Computed values

Formula & Space group & Method & Bulk modulus [GPa] \\
\hline
Zr$_5$Ge$_2$Si & I4/mcm & DFT-r2SCAN & 130 \\
Y$_3$InSe$_6$ & Pnnm & DFT-r2SCAN & 71 \\
ordered HfGe$_{0.375}$Si$_{0.625}$O$_4$ & P-4 & DFT-r2SCAN & 250 \\
Na$_7$EuBe$_8$SiO$_4$(AsO$_4$)$_7$ & C2 & DFT-r2SCAN & 67 \\
La$_{11}$Se$_{12}$S$_4$ & P-4 & DFT-PBEsol & 69 \\
BiSe (bismuth monoselenide) & R3m & DFT (LDA) & 49 \\
Bi$_2$MgSe$_4$ & Imma & DFT-r2SCAN & 45 \\
ordered CdSn$_{0.6}$Ge$_{0.4}$N$_2$ & Pna2$_1$ & DFT-r2SCAN & 143 \\